DFT results

Q: What does r2SCAN+rVV10 give for Si(OEt)4 adsorbed on amorphous HfO2 with 6.7 F per nm² (coverage 0.84 per nm², intact) (remark: one small patch, and a learned potential made the glass; the surface is metastable, as it has a lower form)?
A: The shortest bond from adsorbate O to surface Hf is 2.31 Å, the largest adsorption-induced change in Si-O bond length is 0.052 Å and the largest adsorption-induced change in C-O bond length is 0.050 Å.